r2SCAN+rVV10 run on orthorhombic MgInPSe (space group Pmn21) finished: ΔEf = -0.85 eV per atom
DFT-r2SCAN run on monoclinic K3Cu3W2S7 (space group P21) finished: ΔEf = -0.86 eV per atom
r2SCAN+U run on Ra2TaMoO6 (space group Fm-3m) finished: ΔEf = -3.01 eV per atom
DFT-r2SCAN run on rhombohedral Mg2Ta5C6 (space group R-3m) finished: ΔEf = -0.48 eV per atom
DFT-r2SCAN run on rhombohedral SrNdAlGeO6 (space group R3) finished: ΔEf = -3.02 eV per atom
DFT-PBEsol run on CsNaO (space group P213) finished: ΔEf = -1.11 eV per atom
DFT-r2SCAN run on SrMnSiO5 (space group C2/c) finished: ΔEf = -2.76 eV per atom
DFT-r2SCAN run on orthorhombic PbGe24Si11O72 (space group P222) finished: ΔEf = -2.08 eV per atom
DFT-PBEsol run on monoclinic La3TaN4 (space group C2/m) finished: ΔEf = -1.38 eV per atom
DFT-r2SCAN run on orthorhombic Lu2W3O12 (space group Pbcn) finished: ΔEf = -2.83 eV per atom
r2SCAN+rVV10 run on monoclinic BaB2C5 (space group C2) finished: ΔEf = -0.25 eV per atom
r2SCAN+rVV10 run on Ag2BeSiTe4 (space group I-4) finished: ΔEf = -0.17 eV per atom
DFT-r2SCAN run on orthorhombic Ra2GeO4 (space group Pbam) finished: ΔEf = -2.60 eV per atom
r2SCAN+rVV10 run on orthorhombic Sn3I4Br2 (space group Fdd2) finished: ΔEf = -0.59 eV per atom
r2SCAN+rVV10 run on tetragonal La2PtSb2 (space group I-42d) finished: ΔEf = -1.36 eV per atom
DFT-r2SCAN run on Ag3CdO4 (space group P-43n) finished: ΔEf = -0.41 eV per atom
DFT-PBEsol run on trigonal In7Zr10N15 (space group P-3m1) finished: ΔEf = -1.19 eV per atom
r2SCAN+rVV10 run on tetragonal HgZnSi2As4 (space group I-4) finished: ΔEf = -0.14 eV per atom
DFT-PBEsol run on cubic Ni8CuZn2Si12P (space group F-43m) finished: ΔEf = -0.40 eV per atom
HSEsol run on tetragonal MgCd4Se5 (space group I-4) finished: ΔEf = -0.86 eV per atom
DFT-r2SCAN run on monoclinic NiPtP6 (space group C2/m) finished: ΔEf = -0.40 eV per atom
DFT-r2SCAN run on WPtZn (space group F-43m) finished: ΔEf = 0.05 eV per atom
DFT-r2SCAN run on chalcopyrite GaAlP2 finished: ΔEf = -0.63 eV per atom
r2SCAN+U run on monoclinic AuVMoO6 (space group P21/m) finished: ΔEf = -1.71 eV per atom